DFT-PBEsol gives CrC4 (P4/mnc, No. 128) a bulk modulus B of 107 GPa.
RS-DDH predicts that C3IN (P21/m) has a calculated electronic band gap of 5.40 eV.
SevenNet-0 (machine-learned potential) predicts that ZnB2GeO6 (R-3, No. 148) has a bulk modulus B of 151 GPa.
PBEsol+SOC predicts that RhNi2Co3 (P4/mmm, No. 123) has a magnetic moment of 1.18 μB/atom.
DFT-PBEsol predicts that MnFeInGa (Pmmm, No. 47) ((010) biaxial strain, ε = -3%) (remark: doubtful: it relaxed to a cell whose proportions differ from the given one's by over 8%) has a cell volume per atom of 13.8 Å3/atom.
HSE06+D3(BJ) gives TiMo3S4Te4 (P3m1, No. 156) a calculated electronic band gap of 0.00 eV.
DD-RSH-CAM gives AsFCl2 (Cm, No. 8) (pressure: 6 GPa) a calculated minimum direct energy gap of 4.891 eV.
MACE-MPA-0 (machine-learned potential) predicts that Sc3CoAl3Sn2 (P-62m, No. 189) has a min. optical phonon freq. at Γ (imag. as negative) of 109.0 cm-1.